| compound | space group | system | method | calculated lowest direct bandgap [eV] |
|---|---|---|---|---|
| Be2PN3 | Cmc21 | +0.75% uniaxial strain along [001] | HISS | 7.240 |
| Cd3 Pb1 Se3 Te1 | Pmm2 | (010) in-plane biaxial strain of -1.5% | B3LYP | 2.739 |